First-principles data

crystal & space group & case & functional & remark & result \\
\hline
the gas-phase protolysis WBr3F2 + HF → WBr2F3 + HBr & - & - & ωB97X-D3(BJ) & - & ΔS$_{rxn}$ at 298 K and 1 bar 13.4 J/(mol K); change in zero-point energy on reaction -5.0 kJ/mol \\
reactant complex (RC) for Ti(CH$_{3}$)Cl$_{3}$ + (CH$_{3}$)$_{3}$CNH$_{2}$ → Ti((CH$_{3}$)$_{3}$CNH)Cl$_{3}$ + CH$_{4}$ (protolysis, gas phase) & - & 2S+1 = 1 & r²SCAN-D4//ωB97X-D3(BJ) & not checked against measurements & ΔH_298 with respect to the isolated reactants -53.7 kJ/mol \\
carbon & #227 & C self-interstitial, q = -2, point group Cs & PBEsol at r²SCAN's lattice & the structure may be metastable in r2SCAN & shortest C–C bond length at the defect 1.339 Å \\
wurtzite gallium mononitride & - & complex of Al substituting for Ga and Ca substituting for Ga, defect charge 0, electron spin 1/2, point symmetry ~C1 & PBEsol on HSE06 geometries & - & total aluminum spin population 0.00 electrons; total calcium spin population 0.03 electrons; total gallium spin population 0.00 electrons; total nitrogen spin population 0.97 electrons \\